Calculated properties

Calculations on a two-atom system of uncharged S and Re in free space (lowest electronic state found, head-on collision, by centre-of-mass energy) with scalar-relativistic CCSD(T) (remark: not checked against measurements) yield a distance of closest approach r_0 at E = 300 eV of 0.819 Å, a distance of closest approach r_0 at E = 1000 eV of 0.583 Å and a distance of closest approach r_0 at E = 3000 eV of 0.4121 Å.